crystal  system  method  remark  result
unsaturated bond on a Ga atom bonded to three N atoms, close to the interface of SiO<sub>2</sub> on the polar faces of GaN  in the GaN, 0.6 Å away from interface 1 with SiO<sub>2</sub>, gallium face (0001)  DFT-HSE06  one site in one model; one charge is only metastable; this method failed its lab check on Si and SiC  vertical charge transition level above the GaN VBM (charge -1 → 0) 2.72 eV; E<sub>rel</sub> (q: -1 → 0, after the vertical transition) 0.85 eV; total mass-weighted displacement, 0/-1 2.9 amu^½ Å
V_N near the interface of coherently strained Al<sub>0.25</sub>Ga<sub>0.75</sub>N on GaN(0001)  1.6 Å into the Al0.25Ga0.75N from interface 2, the N face, (000-1), of GaN against Al0.25Ga0.75N, at a site bonded to 1 Al + 3 Ga  DFT-HSE06  one site in one model; a metastable level; this method missed its lab check  vertical charge transition level above the GaN VBM (charge +2 → +1) 1.39 eV; E<sub>rel</sub> (q: +2 → +1, after the vertical transition) 1.00 eV; vertical charge transition level above the GaN VBM (charge +1 → +2) -0.33 eV; E<sub>rel</sub> (q: +1 → +2, after the vertical transition) 0.72 eV; total mass-weighted displacement, +2/+1 3.7 amu^½ Å
near-interface N dangling bond back-bonded to three Ga atoms in HfO<sub>2</sub>/GaN(0001)  in the GaN, 1.3 Å away from interface 2 with HfO<sub>2</sub>, nitrogen face (000-1)  DFT-HSE06  one site in one model; a metastable level; this method failed its lab check on Si and SiC; includes rebonding  vertical charge transition level above the GaN VBM (charge 0 → -1) 2.43 eV; E<sub>rel</sub> (q: 0 → -1, after the vertical transition) 0.95 eV; vertical charge transition level above the GaN VBM (charge -1 → 0) 0.56 eV; E<sub>rel</sub> (q: -1 → 0, after the vertical transition) 0.93 eV; total mass-weighted displacement, 0/-1 8.6 amu^½ Å
nitrogen vacancy near the interface of (0001)-oriented GaN with Al<sub>2</sub>O<sub>3</sub>  6.1 Å deep in GaN from interface 2, the N-polar (000-1) face of GaN in contact with Al<sub>2</sub>O<sub>3</sub>, 4-fold Ga coordinated  DFT-HSE06  one site in one model; a metastable level; this method missed its lab check; includes rebonding  vertical charge transition level above the GaN VBM (charge +2 → +1) 1.73 eV; E<sub>rel</sub> (q: +2 → +1, after the vertical transition) 1.20 eV; vertical charge transition level above the GaN VBM (charge +1 → +2) -0.42 eV; E<sub>rel</sub> (q: +1 → +2, after the vertical transition) 0.96 eV; total mass-weighted displacement, +2/+1 6.5 amu^½ Å
N vacancy near the Si<sub>3</sub>N<sub>4</sub>/GaN interface, polar faces of GaN  GaN (0001) Ga-face against Si<sub>3</sub>N<sub>4</sub>, interface 1, 3.9 Å into GaN, site bonded to 4 Ga  DFT-HSE06  one site in one model; this method missed its lab check  vertical charge transition level above the GaN VBM (charge +1 → 0) 3.44 eV; E<sub>rel</sub> (q: +1 → 0, after the vertical transition) 0.62 eV; vertical charge transition level above the GaN VBM (charge 0 → +1) 2.17 eV; E<sub>rel</sub> (q: 0 → +1, after the vertical transition) 0.65 eV; total mass-weighted displacement, +1/0 2.4 amu^½ Å